Calculated properties

optB88-vdW//rev-vdW-DF2 gives the reaction MoO2(acac)2* → MoO2(acac)* + acac* on Mo(111) (acac: acetylacetonate) (remark: the same calculation in rev-vdW-DF2 missed its lab check; no saddle, as the path falls straight to the products) an energy barrier of the proposed pathway from the adsorbed reactant of 0.05 eV and a peak energy of the proposed reaction pathway with respect to the gaseous reactant of -6.70 eV.